| compound | space group | system | theory | remark | result |
|---|---|---|---|---|---|
| Ag3Cu4Al5 | Cmm2 | - | SevenNet-0 (machine-learned potential) | without LO-TO splitting | highest Γ-point phonon frequency 356 1/cm |
| PbZrO2Se | P4/mmm | at 10 GPa | GGA-PBE | doubtful: the cell may not be fully relaxed | computed min. direct gap 0.926 eV |
| trigonal Ga2AsBi | P3m1 | - | GGA-PBEsol | - | a-axis lattice constant 4.232 Å; cell length c 6.999 Å; mass density 6.477 g cm⁻³; average nearest-neighbour interatomic distance 2.542 Å; shortest Bi nearest-neighbor distance 2.661 Å |
| tetragonal WPt3 | I4/mmm | - | RPBE | - | min. optical phonon freq. at Γ (imag. as negative) 90.95 1/cm |
| Ru3Ge | Pm-3m | - | PET-OMat-S (machine-learned potential) | - | min. optical phonon freq. at Γ (imag. as negative) -87.95 1/cm |
| iron thiogallate | - | nanosheet, in-plane εxx = εyy = +0.75% | GGA-PBEsol | - | net magnetic moment μ 0.54 μB/atom |
| cubic V6Co7Ge16 | Fm-3m | - | GGA-PBE | - | maximum local spin moment 1.360 μ_B |
| orthorhombic Cu2WS2Se2 | Fmm2 | under 6 GPa pressure | GW (G0W0@PBEsol) | - | computed min. direct gap 1.723 eV |